Computed values

hexagonal RhPtCu$_6$ in P-6m2, +1% biaxial strain in the (10-10) plane | SevenNet-l3i5 (machine-learned potential) | volume: 13 Å³ per atom